Zn2WO4(22-1) surface (C2/c) was studied in r²SCAN, where its γ_surf equals 0.39 J m-2.
Within r²SCAN, the (100) surface of Zr6Rh7Ga16 (Fm-3m) is found to have a γ_surf of 1.64 J m-2.
Within r²SCAN, CaBeO2(11-21) surface (P3121) is found to have a γ_surf of 1.43 J m-2.
Within r²SCAN, Co2Te3O8(111) surface (C2/c) is found to have a γ_surf of 0.40 J m-2.